1. α-GaN, Sn atom occupying a Ga lattice site complexed with a Mn atom occupying a Ga lattice site (Sn_Ga–Mn_Ga), charge +1, spin 2, about C1 symmetry, nucleus: Ga with 4 N at 1.94 to 1.95 Å, 3.12 Å from the atom with the most spin, mean of 2 alike: r²SCAN on HSE06 geometries ⁶⁹Ga quadrupole coupling constant 3.72 MHz, local spin population from Voronoi analysis 0.013 electrons